{"formula": "In2AlSb3", "sg": "P3m1", "case": "(11-20) surface, 6.8 Å film", "xc": "HSE06@PBE", "ionization energy [eV]": 5.02}